First-principles data

We ran ωB97M-V without VV10//ωB97X-D3(BJ) on gaseous MoOCl(OiPr) (name: chloro(isopropoxo)oxomolybdenum) (remark: not checked against measurements) and found that its mean static electronic polarisability is 14.7 Å3.
We ran HSE06 on r2SCAN geometries on a Zn atom (bonded to 4 O; 3.56 Å from the defect) at an O vacancy (charge 0; the missing O was bonded to 4 Zn; nearest metals Zn at 1.4 Å, Zn at 1.7 Å, Zn at 2.1 Å, Zn at 2.5 Å and Zn at 3.6 Å) in amorphous InZnO_x (In/Zn = 1/5) (remark: such values missed their lab check; a learned potential made the glass) and found that its ⁶⁷Zn NQCC (C_Q) is 21.7 MHz.
We ran transition-state theory on ωB97M-V//r2SCAN+rVV10 on the reaction SiH2Cl2(g) → SiH2Cl* + Cl* (dissociative adsorption) at the two atoms of one dimer (bare Si and bare Si) on otherwise H-terminated Si0.5Ge0.5(001)-(2×1), coherently strained to Si (−2.0% strain) (2.36 nm² cell) (remark: r2SCAN+rVV10 missed its lab check on barriers; one random arrangement of the alloy) and found that its log10 of the rate constant in s⁻¹ from the adsorbed state at 800 °C is 11.1 and its log10 of the rate constant in s⁻¹ from the adsorbed state at 1000 °C is 11.2.
When the reaction CH3CCCCH* + O* → CH2CCCCH* + OH* on the Mo(110) surface is calculated with harmonic transition-state theory on r2SCAN+rVV10//rev-vdW-DF2 (remark: the same calculation in rev-vdW-DF2 missed its lab check on barriers), the log10 of the forward rate coefficient in s⁻¹ per surface site at 200 °C, for unit coverages of the reactants is -3.4, the log10 of the forward rate coefficient in s⁻¹ per surface site at 300 °C, for unit coverages of the reactants is -0.6, the log10 of the forward rate coefficient in s⁻¹ per surface site at 400 °C, for unit coverages of the reactants is 1.4 and the log10(k_rev/s⁻¹) at 300 °C, per site at unit coverages is 9.5.
We ran rev-vdW-DF2 on subsurface H_i in MoSi2(112) (tetragonal, Si termination) (the most weakly bound atom of an adsorbed layer of 9.7 H atoms/nm² (8 per cell), with the others left on the surface, most stable site 2.15 to 4.3 Å deep) and found that its maximum host-atom displacement induced by all H atoms in the cell is 0.59 Å and its substrate deformation energy per supercell caused by all its H atoms is 0.72 eV.
When the reaction BF(OH)2(g) + e⁻ → BF(OH)(g) + OH⁺(g) + 2e⁻ is calculated with B2GP-PLYP-D3(BJ)//ωB97X-D3(BJ) (remark: not checked against measurements), the thermochemical threshold at 0 K is 19.21 eV.
We ran DD-PBE0 on interstitial O in loosely packed, low-density amorphous InGaZnO4 (5.24 g/cm³) (at a site where it rests at charge 0 as a peroxide ion, with O bonded to Ga at 1.93 Å, Zn at 2.25 Å, In at 2.48 Å, and O bonded to Zn at 2.11 Å, In at 2.15 Å, Zn at 2.38 Å, Fermi level at the conduction band minimum, against ½O2) (remark: a learned potential made the glass; not checked against measurements, and a related check on crystals missed; one site in one model) and found that its defect formation energy E^f[X^q] for q = 0 is 0.71 eV and its defect formation energy E^f[X^q] for q = -2 is -2.65 eV.
When the gas-phase dissociative ionization e⁻ + InCl2(Me-amd) → InCl(Me-amd)⁺ + Cl + 2 e⁻ (Me-amd: N,N'-dimethylacetamidinato) is calculated with ωB97M-V//ωB97X-D3(BJ) (remark: not checked against measurements), the thermochemical threshold at 0 K is 10.44 eV.
We ran r2SCAN+rVV10 on Ce-substituted Pca2₁ ZrO2, 12.5% of cation sites ((001) film at 0% biaxial strain, one quasi-random Zr28Ce4O64 cell) and found that its mass density ρ is 6.159 g cm⁻³ and its effective frequency of the polar lattice vibrations is 287 1/cm.
We ran DFT (r2SCAN) on Mg on Hf's site in HfZrO4 in Pc (net spin 1 μB at charge -1 and 0 μB at charge -2) (remark: one charge is never the lowest (negative U); from an extrapolated curve; such barriers missed their lab check, and real ones can be far lower) and found that its Marcus barrier for conduction-band electron capture by the -1 charge state is 2.35 eV.
We ran PBE0-D3(BJ)//ωB97X-D3(BJ) on the gas-phase dissociative electron attachment e⁻ + RuCl3(NH2) → RuCl2(NH2)⁻ + Cl (remark: not checked against measurements) and found that its thermochemical threshold at 0 K is 0.23 eV.
When a S_O center in rock-salt MgO (net spin 0 μB at charge +2 and 1 μB at charge +1) is calculated with hybrid DFT (HSE06) (remark: from an extrapolated curve; such values missed their lab check), the energy released on relaxing charge state +2 from the equilibrium geometry of charge state +1 to its own is 1.53 eV.